| Crystal | System | Functional | Remark | Stable charge across the gap of amorphous InGaZnO4 [e] |
|---|---|---|---|---|
| carbon substituting for oxygen near the interface of amorphous SiO$_2$ on amorphous InGaZnO$_4$ | 1.7 Å into the amorphous InGaZnO4 from interface 1 | r2SCAN | one site in one model; shallow levels aren't counted; includes a wider rearrangement of the stack; its depth differs with its charge | 6 |